compound, space group, case, method, remark, electron affinity [eV]
hexagonal ZnCsAs, P-6m2, "(11-20) face, 6.3 Å thick film", PBEsol+D3, -, 2.1
trigonal SnHf2S6, P-31m, "two-dimensional crystal, 3-layer stack", rVV10, -, 6.1
orthorhombic CoB (cobalt monoboride), Pnma, "(110) face, 6.5 Å thick film", PBEsol, -, 5.2
monoclinic AlCsSe2, C2/c, "(001) face, 16.6 Å thick film", PBEsol, -, 2.7
SrZrPI, R3m, "(11-20) surface, 4.0 Å film", HSE06, -, 2.5
rhombohedral TlKO2, R-3m, "(11-20) face, 6.9 Å thick film", LDA, -, 3.4
NaO2Cl, C2/c, "(110) surface, 12.9 Å film", r²SCAN+rVV10, -, 2.2
monoclinic Zn4CdSe2Te3, Cm, "(010) face, 4.2 Å thick film", HSE06, -, 3.0
orthorhombic TlGeI3, Pnma, "(010) face, 4.3 Å thick film", HSE06, -, 2.9
WMoS2Se2, P2/m, "sheet, 3 layers", HSE06+D3, doubtful, 4.3
trigonal Al4N2PAs, P3m1, "(11-20) face, 8.8 Å thick film", LDA, -, 3.9
hexagonal RbFr2Sb, P63/mmc, "(0001) face, 12.0 Å thick film", PBEsol, -, 1.9
rhombohedral SnGeSeTe, R3m, "(11-20) face, 6.3 Å thick film", r²SCAN, -, 4.2
orthorhombic MgCaSb2, Pmmn, "(100) face, 8.7 Å thick film", r²SCAN, -, 3.6
tetragonal SnMgK2Te4, I-42m, "(100) face, 17.1 Å thick film", PBEsol, -, 4.4
monoclinic CrLiGe2O6, C2/c, "(001) face, 5.1 Å thick film", HSE06, -, 4.2
monoclinic Hf5S6Se4, C2/m, "two-dimensional crystal, 2-layer stack", optB88-vdW, -, 5.3
double perovskite OsCuSr2O6, -, "(100) face, 5.3 Å thick film", PBEsol, -, 4.1
orthorhombic Pb5Se2Te3, Immm, "(100) face, 8.9 Å thick film", r²SCAN+rVV10, "doubtful: the cells may differ in a second way, such as a distortion that only some of them made, so their differences needn't come from the stated change", 3.7
Ho2CF2, -, "(11-20)-oriented film, thickness ~7 Å, Y replacing the outermost Ho atoms", PBEsol, -, 2.4
triclinic Ta2MnF12, P-1, "two-dimensional crystal, number of layers: 1", rVV10, -, 4.5
vacancy-ordered double perovskite Cs2SnBr6, Fm-3m, "(111) surface, 12.5 Å film", PBE0@PBE, -, 4.1
Ra2TeH2, -, "(101)-oriented film, approximately 8 Å thick, indexed in the ordered unit cell, with I on the outermost H sites", HSE06, -, 1.7
orthorhombic CsGaBr4 (cesium tetrabromogallate), Pnma, "(100) face, 12.2 Å thick film", HSE06, -, 2.8
AgBiF4, P4/mmm, "(101) surface, 6.5 Å film", r²SCAN, -, 3.5
CoSb2O3Br2, -, two-dimensional crystal, HSE06, not the ground state, 3.4
orthorhombic Sn2Se3 (tin sesquiselenide), Pnma, "(010) face, 4.0 Å thick film", LDA, -, 3.9
rhombohedral Cd3Mg2S3Te2, R3m, "(11-20) face, 6.4 Å thick film", PBEsol, -, 3.8
orthorhombic gadolinium trifluoride, -, "(010) face, 10.4 Å thick film", PBEsol, -, 4.4
Sn4Se3S5, -, two-dimensional crystal, HSE06@PBE, doubtful, 5.0
orthorhombic Ta2AlScO8, Cmmm, "(100) face, 9.7 Å thick film", SOGGA, -, 5.9
Rb2BaSn2Se4, C2/m, "(100) surface, 8.1 Å film", HSE06, -, 3.0